Computed values

When a free pair of neutral phosphorus and rhodium atoms (most stable electronic state found, E = 0 for the dissociated atoms) is calculated with scalar-relativistic CCSD(T) (remark: not checked against measurements), the pair interaction energy at an interatomic distance of 1.1 Å is 58.79 eV, the pair interaction energy at an interatomic distance of 1.2 Å is 34.76 eV, the pair interaction energy at an interatomic distance of 1.3 Å is 19.61 eV, the pair interaction energy at an interatomic distance of 1.4 Å is 10.13 eV, the pair interaction energy at an interatomic distance of 1.5 Å is 4.226 eV and the pair interaction energy at an interatomic distance of 1.6 Å is 0.597 eV.

When a free pair of neutral nickel and barium atoms (most stable electronic state found, E = 0 for the dissociated atoms) is calculated with scalar-relativistic MP2 (remark: not checked against measurements), the pair interaction energy at an interatomic distance of 1 Å is 148.7 eV, the pair interaction energy at an interatomic distance of 1.1 Å is 89.80 eV, the pair interaction energy at an interatomic distance of 1.2 Å is 54.55 eV, the pair interaction energy at an interatomic distance of 1.3 Å is 32.71 eV and the pair interaction energy at an interatomic distance of 1.4 Å is 18.81 eV.